a search for surface states (r²SCAN) run on BaAl4O7 in Pmn21, face: (1 0 0) (remark: may differ on a face or cut of like energy) finished: calculated part of the gap that surface states fill = 1.27 eV, calculated reach of filled surface states into the gap = 0.96 eV, calculated reach of empty surface states into the gap = 0.31 eV